ωB97M-V/SMD//B3LYP-D4 run on second transition state for Ge–O bond breaking in GeO₂ wet etching by aqueous F⁻ (cluster model Ge(OH)₂F-OGe(OH)₃), 3 further explicit waters, etchant at 1 mol/L, associative path; at this point: Ge-O forms finished: Wiberg bond order between the central Ge and the leaving O = 0.63, partial charge on the central Ge from IAO population analysis = 1.79 e, charge of the departing O atom in the intrinsic atomic orbital basis = -0.96 e, Wiberg index of the developing Ge···O bond = 0.06